sapphire (aluminium oxide), Zn–F defect pair (Zn_Al–F_O), lowest-energy configuration for each charge state; HSE06 (remark: not checked against measurements); defect relaxation volume for q = 0: 6.1 Å^3; dE_f/dε for biaxial strain in the (001) plane, tension positive, q = 0: -167 meV/%; strain derivative of the defect formation energy for uniaxial stress along [100] (tensile strain positive), charge state 0, minimum over defect orientations: -79 meV/%; maximum ∂E_form/∂ε over orientations, uniaxial tension along [100] with lateral relaxation, charge state 0: -44 meV/%